Simulation summary

Within rev-vdW-DF2, MoO2(acetylacetonate)2 adsorbed on Mo(321) with an Al precoverage of 5.4 nm⁻² (1.67 nm² cell, acac: acetylacetonate) is found to have a shortest bond from adsorbate Mo to surface Mo of 2.64 Å, a shortest bond from adsorbate Mo to surface Al of 2.83 Å, a shortest bond from adsorbate C to surface Mo of 2.41 Å, a shortest bond from adsorbate H to surface Mo of 2.00 Å, a shortest bond from adsorbate O to surface Mo of 2.06 Å and a shortest bond from adsorbate C to surface Al of 2.21 Å.
Within r²SCAN+rVV10, a Cl atom (in Cl5W; bonded to W, and to Al of the surface; Cl-W 2.87 Å, Cl-surface Al 2.23 Å) of reacted WCl6 (split into Cl5OW (with O from the slab, on Al) and Cl (on Al)) on bare (0001) surface of α-Al2O3 (coverage 0.73 per nm²) (remark: other products may be lower) is found to have a height above the adsorbate-free surface's top heavy atom of 2.6 Å.
the (001) surface of α-PbO2-type (Pbcn) TiO2 (with water at a chemical potential of -1.0 eV from a free molecule's energy at 0 K, lowest termination found) was studied in r²SCAN+rVV10 (remark: this method missed its lab check), where its surface energy equals 1.11 J/m².
N on the B site (N_{B}) in zinc-blende BN (net spin 0 μB at charge +2 and 1 μB at charge +1) was studied in r²SCAN (remark: this method missed its lab check), where its transition level above valence band (+2/+1) equals 0.82 eV and its transition level below conduction band (+2/+1) equals 4.17 eV.
Ti on Al's site in rhombohedral LaAlO3 (R-3c) (charge +1, atom: Al with 6 O at 1.88 to 1.91 Å, 3.8 Å from the defect) was studied in r²SCAN, where its Bader charge of Al (ground state) equals 2.52 e and its change in the Bader charge of Al (from the perfect crystal) equals 0.00 e.
Within PBEsol ΔSCF on r²SCAN+rVV10 geometries, a surface Zr atom (bonded to 7 O, and to O of the adsorbate; 1.2 Å below the adsorbate-free surface's top heavy atom) beside intact adsorbed CoCp(CO)2 on (-111)-oriented monoclinic ZrO2 after surface hydroxylation (4.5 × 10¹⁴ OH/cm² in bridging sites) (coverage 0.75 per nm²) (remark: its lab check passed, but had no case like this; less sure, as electrons probably drifted into a level that the hole pulls down; less sure for a transition metal in a compound) is found to have a core-level Zr 3d5/2 binding-energy shift (relative to the substrate's own line) of 0.46 eV.
Within PBEsol on r²SCAN geometries, an additional Sc atom in F-doped silica glass (SiOF) with 7% F (charge +3, Fermi level at mid-gap, mean over cells' lowest sites) (remark: not checked against measurements; the glass is a bond-switching model) is found to have a solution energy (against bulk Sc) of 2.08 eV and a solution energy (against a free Sc atom) of -2.46 eV.
Within HSE06 (partly with r²SCAN force constants) + T-matrix and Boltzmann transport, Ta substituting for Al (Ta_{Al}) in wurtzite AlN (charge +1, 1 unpaired electron, no free-carrier scattering, 1e20 defects/cm³, 300 K, relaxation-time approximation) (remark: the same calculation in r2SCAN missed its lab check on dopants that give free carriers; the defect's scattering is probably a little low; leaves out scattering by the defect's spin or reorientation; from a small supercell, whose images affect the defect strongly; the force constants are rough) is found to have a phonon frequency (below which 50% of the heat is carried) of 7.2 THz and a phonon mean free path (below which 50% of the heat is carried) of 43 nm.
aqueous-phase scission of the yttrium–oxygen bond in YCl2(H2O)-OY(OH)2(H2O) (a molecular model for Y2O3) by H2O2 (whose oxygen–oxygen bond stays intact) (3 further explicit waters, etchant at 1 mol/L, a path on which the metal first binds the new group) was studied in ωB97M-V/SMD//B3LYP-D4 (remark: this method missed its lab check; a structure keeps a stray imaginary mode; includes the metal's uptake of water; the metal may hold too few waters; forms with a further bridge, which can be much lower, were left out), where its electronic energy of the first intermediate relative to the separated reactants (with the bond whole and a new group other than water on the metal) equals -164.0 kJ/mol.
Within r²SCAN with a full core hole, an O atom (neighbours In at 2.08 Å (which has 5 O), In at 2.12 Å (5 O), In at 2.24 Å (6 O), In at 2.27 Å (6 O); 3.43 Å from the defect) at an O vacancy (charge +2; the missing O was bonded to 4 In; nearest metals In at 2.3 Å, In at 2.5 Å, In at 2.6 Å, In at 2.7 Å and Zn at 3.2 Å) in amorphous indium zinc oxide with an atomic In:Zn ratio of 5:1 (remark: such values missed their lab check; a learned potential made the glass) is found to have a shift of the onset of the O K-edge absorption (relative to the same atom without the defect) of -0.41 eV and a shift of the centroid of the O K-edge absorption (relative to the same atom without the defect) of 0.48 eV.
N diffusion along the Σ7 (0001) twist grain boundary in hcp Ru was studied in r²SCAN (remark: this method missed its lab check), where its activation energy including any defect formation (along [3-1-20]) equals 1.66 eV, its activation energy including any defect formation (along [-15-40]) equals 1.66 eV, its activation energy in the easiest direction minus the bulk's equals 0.65 eV and its activation energy in the easiest direction minus the bulk's, plus the segregation energy equals -0.85 eV.
The ligand transfer Cl* + Ga(CH3)3 → CH3* + GaCl(CH3)2, which hands CH3 to a top Cu atom (originally bonded to 3 Cl) on CuCl (110) (1.60 nm² cell) was studied in RPBE//r²SCAN+rVV10 (remark: not checked against measurements; other bonds change too; the product has a lower form; the whole slab distorted, so it may not be the real surface), where its reaction energy (from the separated reactants to the separated products) equals 0.56 eV and its desorption energy of the gaseous product equals -0.06 eV.